Computed values

InGaZnO4 (space group P2/m), N on O's site next to a vacancy of In, Ga and Zn ordered in rows, charge -1, spin 1/2, on the In site with 6 O at a mean 2.19 Å and the O site with 1 Ga and 3 In at a mean 2.15 Å, about C1 symmetry, nucleus: In with 5 O at 2.03 to 2.18 Å, 3.34 Å from the atom with the most spin / DD-PBE0 on HSE06 geometries (remark: this charge is never the stable one; the isotropic part lacks core polarization) / A_iso(¹¹⁵In): -6.19 MHz / axial hyperfine parameter b for indium-115 (with A∥ = a + 2b): 1.13 MHz
rutile tin dioxide (space group P4₂/mnm, No. 136), Y-on-Sn substitution (Y_Sn), charge 0, spin 1/2, about Cs symmetry, nucleus: Sn with 6 O at 1.99 to 2.14 Å, 2.14 Å from the atom with the most spin / r2SCAN on HSE06 geometries (remark: the isotropic part lacks core polarization) / a_iso(¹¹⁹Sn): 132 MHz / A_dip(¹¹⁹Sn) (A∥ = A_iso + 2A_dip): 4.04 MHz
the gas-phase protolysis TaH2Cp2Cl + HCl → TaHCp2Cl2 + H2 / ωB97M-V//ωB97X-D3(BJ) (remark: this method missed its lab check on activation energies) / enthalpy of activation at 298 K (singlet pathway, from separated reactants): 63.3 kJ/mol
adsorbate-free Cu (111) facet, N atom (bonded to 2 C and Si, and to Cu of the surface) of intact adsorbed SiH2(NMe2)2, coverage 1.14 per nm² / r2SCAN+rVV10 / internuclear distance of the nitrogen-carbon bond: 1.47 Å / internuclear distance of the nitrogen-silicon bond: 1.79 Å / N–Cu(surf) bond length: 2.22 Å / height above the topmost non-hydrogen atom of the adsorbate-free surface: 2.3 Å
reaction AlH2(Cp)* → AlH2* + (Cp)* on Al/Cu-terminated θ-CuAl2(101) / harmonic transition-state theory on RPBE//rev-vdW-DF2 (remark: no saddle was found on the path) / log10 of the rate constant of the forward reaction in s⁻¹ at 200 °C: 7.3 / log10 of the rate constant of the forward reaction in s⁻¹ at 300 °C: 8.4 / log10 of the rate constant of the forward reaction in s⁻¹ at 400 °C: 9.2 / log10 of the reverse rate constant in s⁻¹ at 300 °C, per site at unit coverages: 9.2 / log10 of the probability of reaction per surface impingement from the gas at 300 °C: -4.6
ordered Ga₀.₂₅Al₀.₇₅P (space group P-43m, No. 215), O-on-P substitution (O_P), an ordered alloy / HSE06 hybrid DFT (remark: a charge may not be stable; this method missed its lab check on levels) / ZPL position for hole capture by a center of charge 0: 1.65 eV / reorganization energy for hole capture by the q = 0 defect: 0.55 eV / ⟨ħω⟩ (h⁺ capture, initial q = 0): 33 meV / Huang–Rhys factor S (lower bound, hole capture, q = 0): 16.5 / classical barrier height Eb for nonradiative h⁺ capture at q = 0: 0.55 eV / emission peak energy for radiative hole capture in charge state 0: 1.10 eV
wurtzite beryllium oxide, F-on-O substitution (F_O), net spin 0 μB at charge -1 and 1 μB at charge -2 / HSE06 hybrid DFT (remark: one charge is never the lowest (negative U); such energies were too low in their lab check) / vertical photoionization energy for electron emission from charge state -2: 2.11 eV / vertical emission energy for radiative hole capture at charge state -2: 7.46 eV
a-Si:H (10% H, H₁₂Si₁₀₈ cell), reaction Si-Si + HCl → Si-Cl + H-Si of one molecule with one Si-Si bond, at one 2.33 Å bond picked for a low transition state, with the attacked Si bonded to 4 Si, and the leaving Si to 4 Si at angles of 89°, 111° and 134° to the bond / transition-state theory on r2SCAN+rVV10 (remark: not checked against measurements; a learned potential made the glass; other bonds change too; may be several orders of magnitude too high; no tunnelling or back reaction) / decadic logarithm of the rate coefficient in s⁻¹ for a molecule in the site neighbouring the bond at 25 °C: 3.1
amorphous ternary oxide containing indium and gallium in a mole ratio of 1 to 2, In atom (bonded to 6 O; 3.67 Å from the defect) at interstitial H (charge -1; as a hydroxyl; nearest metals Ga at 2.5 Å, Ga at 2.5 Å, Ga at 2.5 Å, Ga at 2.6 Å and In at 2.8 Å) / r2SCAN meta-GGA (remark: not checked against measurements; a learned potential made the glass; metals trap two of the electrons, and in HSE06 such forms are almost never as stable as charge +1; includes a lasting rearrangement of the glass; without the cell's charged background, about 0.2 eV higher per unit of positive charge; with the core hole its sign may differ) / initial-state In 1s core-level binding energy shift relative to the In average in the defect-free film: 0.55 eV / In 1s binding energy shift in the initial-state approximation, relative to the same atom without the defect: 0.21 eV
SiO₂-covered 4H-SiC(11-20), O atom (bonded to 2 Si at 1.61 Å with an angle of 164°; 2.0 Å from the defect's centre; 4.1 Å into the amorphous SiO2 from the interface) at an O vacancy (charge 0; 4.4 Å into the amorphous SiO2 from the interface) in a stack / r2SCAN ΔSCF on HSE06 geometries (remark: atoms' shifts narrowly missed their lab check; one small model of the interface) / O 1s core-electron binding energy shift (ΔCEBE), zeroed at the interior average of the amorphous SiO₂ film without the defect: -0.15 eV
S vacancy plus F close to the interface between amorphous SiO₂ and a MoS₂ monolayer, 1.5 Å into the monolayer MoS2 from interface 1 / TASK (remark: one site in one model; shallow levels aren't counted) / ground-state charge for an electron chemical potential at the VBM of monolayer MoS₂: 1 e / lowest-energy charge state when the Fermi level is at the conduction band edge of the MoS₂ monolayer: 0.00 e
bixbyite In2O3 (space group Ia-3), Hf on In's site next to interstitial O, charge 0, spin 1/2, on the In site with 6 O at a mean 2.19 Å, about C1 symmetry, nucleus: In with 6 O at 2.10 to 2.23 Å, 2.1 Å from the atom with the most spin / HSE06 hybrid DFT (remark: this charge is never the stable one; the isotropic part lacks core polarization) / A_iso(¹¹⁵In): -68.3 MHz / axial hyperfine parameter b for indium-115 (with A∥ = a + 2b): -1.77 MHz
glassy Ga₂O₃, O atom (bonded to 3 Ga; 3.33 Å from the defect) (the higher in coupling of 2 such) at an O vacancy holding one H (charge +1; as H on metal; the missing O was bonded to 3 Ga; nearest metals Ga at 1.8 Å, Ga at 2.1 Å, Ga at 2.4 Å, Ga at 3.2 Å and Ga at 3.5 Å) / r2SCAN meta-GGA (remark: such values missed their lab check; a learned potential made the glass) / ¹⁷O quadrupole coupling C_Q (eQV_zz/h): 5.00 MHz / asymmetry parameter η of the electric field gradient tensor: 0.13
periclase (magnesium oxide), Ti-vacancy pair (Ti_Mg–v_O), in its lowest form at each charge / DD-r2SCAN (remark: not checked against measurements) / relaxation volume in charge state +1 with the Fermi level at the valence band maximum: 3.5 Å^3 / Ω_rel for q = +1 with EF at the conduction-band minimum: 13.9 Å^3
aqueous cleavage of the Si-O bond of Si(OSi(OH)3)F2-OSi(OH)3 (a cluster model of SiO2) by acid hydrolysis with H3O⁺, 3 further explicit waters, etchant at 1 mol/L, associative path / ωB97M-V/SMD//B3LYP-D4 (remark: this method missed its lab check; probably too high, as the hydronium must stay beside the bond) / electronic energy of the adduct (third intermediate) referenced to the infinitely separated reactants: -10.0 kJ/mol / electronic energy of the fourth transition state (Si–O bond breaking) with respect to the isolated reactants: -7.5 kJ/mol / product complex (PC) electronic energy relative to infinitely separated reactants: -28.4 kJ/mol
ordered Hf₀.₅Zr₀.₅O₂ (space group Pc, No. 7), Si-O pair (Si_Hf–Oᵢ), polar orthorhombic phase, Hf and Zr in alternate (001) planes, charge +2, at a 4-fold site of O, C1 symmetry, local vibrational mode: the 3rd highest of 5, mainly a stretch of O-O / r2SCAN meta-GGA (remark: its lab check passed, but had no case like this) / harm. freq.: 904 cm-1 / harmonic frequency with ¹⁸O replacing ¹⁶O at both O sites of the defect: 879 cm-1 / localized-mode frequency in the harmonic approximation with an O at 1.47 Å from the defect's O labeled as ¹⁸O rather than ¹⁶O: 880 cm-1